First-principles data

Formula  Symmetry  System  Theory  Result  experimental value
ordered Si0.5Ge0.5  Cm  neutral germanium vacancy defect (Vac(Ge)) (site 2 of 3), 32-atom cell  PBEsol  computed HOMO-LUMO gap 0.000 eV  -
ordered CaTe0.75Se0.25  Pm-3m  -  PBEsol  computed largest eigenvalue gap in the neighborhood of the Fermi level 1.455 eV; computed HOMO-LUMO gap 1.455 eV  -
RbCl  Pm-3m  -  PBEsol  computed band gap 4.93 eV  RbCl (rocksalt, Fm-3m): band gap 8.2 eV (80 K, direct, Γ15(3/2)-Γ1 interband threshold, optical absorption)
IrPtSi2  -  (100) film, about 7 Å thick (on the ordered crystal's own axes)  LDA  computed band gap 0.00 eV  -